According to hybrid DFT (HSE06), HgNa2S4Si (space group I-42m) (-3% [110] uniaxial strain) has a calculated smallest direct gap of 2.829 eV, a strain energy per atom of 4.615 meV per atom and a uniaxial stress (tension positive) of -2.044 GPa.
At the hybrid DFT (HSE06) level, CaZn3Te4 (space group Pm) shows a calculated smallest direct gap of 1.917 eV.
According to LAK, Cd2Zn2S3Se (space group Amm2) (remark: doubtful: it includes the strain energy of another functional's geometry) has an E_f of -0.96 eV atom⁻¹.
At the SevenNet-l3i5 (machine-learned potential) level, orthorhombic nickel monosilicide (space group Pnma) (uniaxial strain ∥ [100]: +2%, transverse dimensions constant) shows a strain energy per atom of 3.486 meV per atom and a uniaxial stress (tension positive) of 4.450 GPa.
According to HSE12, SiVZr (space group P4/nmm) (at the lattice parameters of NbVSi) has an electronic density of states near the Fermi level (within about 0.2 eV) of 0.308 states/eV per atom.
According to WC, D019 InNi3 (-2.4% [1-100] uniaxial strain) has an electronic density of states near the Fermi level (within about 0.2 eV) of 1.121 states/eV per atom, a spin polarisation of the electronic states near the Fermi level of -39.23 % and a maximum local spin moment of 0.199 Bohr magnetons.
According to Stillinger-Weber (force field), Cd3Hg2S4Se (space group R3m) has a Hill-averaged shear modulus G_H of 31.83 GPa, a Hill-averaged Young's modulus of 81.59 GPa, a stiffness matrix element C11 of 108.2 GPa, a stiffness matrix element C12 of 40.66 GPa, a stiffness matrix element C13 of 37.71 GPa and a stiffness matrix element C33 of 111.9 GPa.
According to DFT-PBEsol, MoN2Ta (space group P-6) (remark: without LO-TO splitting) has a maximum zone-center phonon frequency (no LO-TO splitting) of 689 cm-1.
At the PET-MAD-S 1.6 (machine-learned potential) level, C3SiTi4 (space group Pm-3m) shows a transverse sound velocity v_t of the polycrystalline aggregate of 5.894 km s⁻¹ and a Θ_D (elastic) of 852.2 K.
At the r2SCAN+D3(BJ)-ATM level, Sr3V2O8 (space group R-3m) shows a wavenumber of the lowest-lying optical phonon at the Brillouin zone centre (negative if imaginary) of -65.80 cm-1, an orientationally averaged electronic relative permittivity ε_r,∞ of 3.610, an orientationally averaged refractive index in the long-wavelength limit of 1.900 and an extraordinary minus ordinary refractive index of 0.012.
At the DFT (r2SCAN) level, MnSbTi (space group P4/nmm) shows a wavenumber of the lowest-lying optical phonon at the Brillouin zone centre (negative if imaginary) of 107.8 cm-1.
At the hybrid DFT (HSE06) level, AlGa3GeAs2Se (space group Cm) shows a density of 4.754 g/cm³, a mean nearest-neighbor separation of 2.445 Å, a lattice parameter along the a axis of 8.078 Å, a cell parameter along the b axis of 8.083 Å, a c lattice constant of 7.009 Å and a conventional-cell β of 124.9 degrees.